First-principles data

CaMnSb2 (space group P4/nmm), (101) surface plane, 11.9 Å thick layer by PBEsol (remark: not the ground state) => total magnetic moment per atom 0.6 μB per atom
MoNi9Ga2 (space group P4/mmm) by r2SCAN+rVV10 => density of states within about 0.4 eV of the Fermi energy 0.675 states/eV per atom